First-principles data

| formula | symmetry | case | functional | remark | result |
|---|---|---|---|---|---|
| β-Si3N4 | P63/m | vanadium (V, which isn't a vacancy) on Si's site, net spin 0 μB at charge +1 and 1 μB at charge 0 | DD-r2SCAN | - | mass-weighted atomic displacement between the relaxed +1 and 0 charge states 0.78 amu^½ Å; largest single-atom relaxation between charge states +1 and 0 0.07 Å |
| a free-standing (001) film of 6 cation layers cut from polar orthorhombic (Pca21) Hf0.5Zr0.5O2 | - | polar axis c, Hf and Zr in alternate planes, 1×2 cell, with 2 × (OH⁻ added on the positive face and H⁺ added on the negative face), doped with 1 Si for Hf per 53 Å² cell, dopants in the outermost cation layer at the polarization's negative face | r2SCAN+rVV10 | not checked against measurements; includes a lasting rearrangement of the host | mean effective coordination number (ECoN) of Si 4.0; average Si bond length 1.635 Å; average Bader charge on the silicon atoms 3.22 e; avg. bond-vector change (far from dopants) 0.01 Å |
| monoclinic HfO2 | P2_1/c, no. 14 | S substitutional on O, charge +3, spin 1/2, on the O site with 3 Hf at a mean 2.08 Å, about C1 symmetry, nucleus: O with 4 Hf at 2.10 to 2.26 Å, 2.89 Å from the atom with the most spin | HSE06 | this charge is never the stable one | ¹⁷O isotropic hyperfine coupling constant -5.14 MHz; ¹⁷O dipolar hyperfine coupling T (A∥ = a_iso + 2T) -2.34 MHz; CQ(¹⁷O) -0.99 MHz; ηQ 0.09; N↑ − N↓ in the atom's Voronoi cell 0.015 electrons; integrated s spin density inside the atomic PAW sphere 0.001 electrons |
| the gas-phase dissociative ionization e⁻ + ScHEt2 → ScHEt + C2H5⁺ + 2 e⁻ | - | - | PBE0-D3(BJ)//ωB97X-D3(BJ) | not checked against measurements | thermodynamic threshold energy at 0 K 10.92 eV |
| neutral Ga atom interacting with a neutral W atom in vacuum | - | lowest electronic state found, positive when W carries the partial positive charge | scalar-relativistic r2SCAN | - | μ(R = 0.35 Å) -0.86 D; μ(R = 0.4 Å) 0.56 D; μ(R = 0.45 Å) 1.66 D; μ(R = 0.5 Å) 2.91 D; μ(R = 0.6 Å) 5.63 D; μ(R = 0.7 Å) 4.35 D |
| amorphous In-Ga-Zn-O (In:Ga:Zn = 2:1:2) | - | In atom (neighbours O at 2.09, 2.12, 2.20, 2.21 and 2.25 Å; nearest metal In at 3.09 Å; 2.49 Å from the defect) at an O vacancy holding two H (charge +1; as two H on metals; the missing O was bonded to 3 In and 1 Zn; nearest metals In at 2.0 Å, Zn at 2.1 Å, In at 2.3 Å, In at 2.5 Å and Zn at 3.6 Å) | r²SCAN | a learned potential made the glass; the structure isn't a minimum in HSE06; this method's Ga and In couplings were 30 to 70% too small in two measured radicals; the isotropic part lacks core polarization; this form is never the stable one in HSE06 | a_iso(¹¹⁵In) -50.2 MHz; principal hyperfine parameter Aii of ¹¹⁵In (smallest in magnitude) -45.2 MHz; second-strongest principal hyperfine coupling to the indium-115 nucleus -51.8 MHz; largest-magnitude principal value of the ¹¹⁵In hyperfine tensor -53.6 MHz |
| bare Ir(111) | - | reacted SiH2Cl2 (split into Cl2Si (on Ir) and 2 × H (on Ir)), coverage 0.98 per nm² | r2SCAN on r2SCAN+rVV10 geometries | other products may be lower | post-adsorption work function φ 5.33 eV |
| 4H polytype of SiC (P6₃mc) in which gallium occupies 1.56% of the carbon sites (7.6×10²⁰ dopants per cm³) | - | periodic array of neutral dopants, site beside 4 Si (hexagonal), at the undoped r2SCAN lattice, site symmetry 3m | r²SCAN | not checked against measurements; another form is close in energy, and other methods may prefer it | average linear lattice expansion if the cell were free to relax 0.427 %; relative change in lattice parameter c on relaxing the cell 0.531 %; relative linear expansion perpendicular to c expected on cell optimization 0.375 %; lattice strain Δa/a0 normalised by the number of dopant atoms per unit volume 5.64 Å3; theoretical band gap change due to dopant-induced lattice strain alone -0.007 eV |